Simulation summary

transition-state theory on r2SCAN+rVV10 run on single germanium adatom on a bare InAs(110) surface (remark: this method missed its lab check on barriers) finished: rate per path of hopping in the easiest direction (25 °C) = 53000 s⁻¹, rate per path of hopping in the easiest direction (100 °C) = 2.2e+06 s⁻¹, rate per path of hopping in the easiest direction (250 °C) = 1.5e+08 s⁻¹, rate per path of hopping in the easiest direction (400 °C) = 1.6e+09 s⁻¹